## ScMn2Si2 (scandium manganese silicide) (I4/mmm)
r²SCAN results
unit cell dimension a: 3.761 angstrom
c: 10.39 angstrom
calculated density: 4.768 g/cm3
⟨d_NN⟩: 2.464 angstrom
mean Mn–neighbor distance (4 nearest neighbors): 2.359 angstrom

## AlGa3PN3 (Pm)
r²SCAN results
unit cell dimension a: 5.426 angstrom
b: 3.321 angstrom
c: 5.804 angstrom
calculated density: 4.908 g/cm3
⟨d_NN⟩: 1.993 angstrom
conventional-cell β: 90.39 deg

## In2Si2S3O3 (P1), +1% [001] uniaxial strain
HSE06 results
unit cell dimension a: 5.526 angstrom
b: 5.708 angstrom
c: 6.214 angstrom
calculated density: 4.124 g/cm3
⟨d_NN⟩: 1.910 angstrom
distance from silicon to the closest atom in its first coordination shell: 1.629 angstrom

## Cd3SeTe2 (Imm2)
r²SCAN results
unit cell dimension a: 4.543 angstrom
b: 13.62 angstrom
c: 6.398 angstrom
calculated density: 5.632 g/cm3
⟨d_NN⟩: 2.721 angstrom

## In2AlBN4 (I-4)
r²SCAN results
unit cell dimension a: 4.581 angstrom
c: 8.520 angstrom
calculated density: 6.009 g/cm3
⟨d_NN⟩: 1.790 angstrom
distance from indium to the closest atom in its first coordination shell: 2.152 angstrom
maximum first-shell In–neighbour separation r_max: 2.195 angstrom

## alpha-As2Te3 (C2/m)
r2SCAN+D3(BJ) results
unit cell dimension a: 14.57 angstrom
b: 4.019 angstrom
c: 9.971 angstrom
calculated density: 6.081 g/cm3
⟨d_NN⟩: 2.702 angstrom
conventional-cell β: 94.92 deg
expt.: a = 14.4 Å (300 K, on the paper's own axes), density = 6 g/cm³ (300 K)

## Sr2CdSb2 (strontium cadmium antimonide) (Cmc21), -0.5% [001] uniaxial strain
HSE06 results
unit cell dimension a: 4.773 angstrom
b: 17.97 angstrom
c: 7.927 angstrom
calculated density: 5.190 g/cm3
⟨d_NN⟩: 3.067 angstrom
distance from antimony to the closest atom in its first coordination shell: 2.872 angstrom

## AgCd2GaTe4 (silver cadmium gallium telluride) (I-42m)
r²SCAN results
unit cell dimension a: 6.463 angstrom
c: 12.62 angstrom
calculated density: 5.751 g/cm3
⟨d_NN⟩: 2.711 angstrom
mean Cd–neighbor distance (4 nearest neighbors): 2.831 angstrom